{"compound": "a-HfO₂ (6.7 OH/nm²)", "system": "reaction Hf(NMe2)4 → HfC8H24N4(H)* (in which the surface's O-H bond parts, with what it took from the surface in brackets; Hf(NMe2)4 = tetrakis(dimethylamido)hafnium) at a full inhibitor layer of pinacolborane (bound by HBpin + H* → BC6H12O2* + H2; 3.3 per nm²), less one molecule per cell,, supercell area of 1.19 nm²", "method": "optB88-vdW//r²SCAN+rVV10", "remark": "not checked against measurements; one patch of a glass that a learned potential made", "reaction energy (from the separated reactants to the adsorbed products) [eV]": -0.81}
{"compound": "methylated amorphous SiO₂ with 2.8 × 10¹⁴ Si-CH₃/cm² and 1.4 × 10¹⁴ OH/cm² (SiOCH model)", "system": "reaction C2H3O2* + N2H4 → AcOH + NHNH2* at a full inhibitor layer of acetic acid (bound by AcOH + OH* → C2H3O2* + H2O; 0.7 per nm²), supercell area of 1.45 nm²", "method": "r²SCAN+rVV10", "remark": "this method missed its lab check on layers' densities and losses; one patch of a glass that a learned potential made; the slab may have a lower form", "reaction energy (from the separated reactants to the adsorbed products) [eV]": -0.08, "reaction energy (from the separated reactants to the separated products) [eV]": 0.42, "desorption energy of the gaseous product [eV]": 0.50}
{"compound": "bare (100) face of TiN", "system": "reaction MoCl5 → MoCl5* (between the inhibitors) at a full inhibitor layer of benzenethiol (bound by PhSH → C6H5S* + ½ H2; 2.8 per nm²), supercell area of 1.78 nm²", "method": "optB88-vdW//r²SCAN+rVV10", "remark": "not checked against measurements; the inhibitors move aside, over an unknown barrier", "reaction energy (from the separated reactants to the adsorbed products) [eV]": -2.59}